Calculated properties

r2SCAN gives BiSnF5 (C2/c) a density of 5.01 g/cc.
r2SCAN+U predicts that CaNiO3 (P63/mmc) (remark: elastically unstable) has a density of 4.47 g/cc.
r2SCAN gives MgTaRh2 (P4/mmm) (remark: elastically unstable) a density of 10.9 g/cc.
r2SCAN+rVV10 predicts that α-PbO (P4/nmm) has a density of 9.34 g/cc. In experiments on it, the density is 9350 kg/m³ (red, 298 K).
r2SCAN predicts that LaIr3P2 (C2/m) has a density of 13.1 g/cc.
r2SCAN gives CaPd5P2 (Immm) a density of 8.01 g/cc.
r2SCAN gives Sr2MgMoN4 (Pmmn) (remark: elastically unstable) a density of 4.52 g/cc.
r2SCAN predicts that LaPd2Sn2 (P21/m) has a density of 8.59 g/cc.
r2SCAN predicts that La2NiRh3Ge4 (P-4m2) has a density of 8.45 g/cc.
r2SCAN gives Ca2Ni3GaAs4 (P-4m2) a density of 6.08 g/cc.
r2SCAN predicts that La2Ir3PdSb4 (P-4m2) has a density of 10.8 g/cc.
r2SCAN predicts that BaNiRhSb2 (I-4m2) has a density of 7.48 g/cc.